According to LAK on r2SCAN geometries, an O atom (bonded to 1 In, 1 Ga and 1 Zn; 3.24 Å from the defect) at an O vacancy holding one H (charge -1; as H on metal; the missing O was bonded to 2 In and 1 Ga; nearest metals Ga at 1.8 Å, In at 2.2 Å, Zn at 2.7 Å, Ga at 3.0 Å and In at 3.2 Å) in low-density a-InGaZnO4 model with ρ = 4.75 g·cm⁻³ (remark: such values missed their lab check; a learned potential made the glass; it may ionize in a larger cell; metals trap two of the electrons, and in HSE06 such forms are almost never as stable as charge +1) has an oxygen-17 quadrupolar coupling C_Q of 3.28 MHz.